Computed values

| crystal | symmetry | theory | remark | result |
|---|---|---|---|---|
| ZnInAl | P4mm | r²SCAN | doubtful | average band velocity magnitude at EF 10.14 10⁵ m/s |
| Ta₂Nb₂ZrWN₆ | P6̄ | PET-OMat-S (machine-learned potential) | - | E_f -1.06 eV per atom |
| HfCo4Al8 | I4/mmm | MACE-MPA-0 (machine-learned potential) | - | elastic stiffness coefficient c44 59.62 GPa |
| HfZrO4 | Pc | GGA-PBE | - | unit cell dimension a 5.171 Å; lattice parameter b 5.223 Å; c-axis lattice parameter 5.352 Å; crystallographic density Dx 7.777 g/cm³; mean nearest-neighbor separation 2.091 Å; lattice parameter β (conventional cell) 99.70 deg |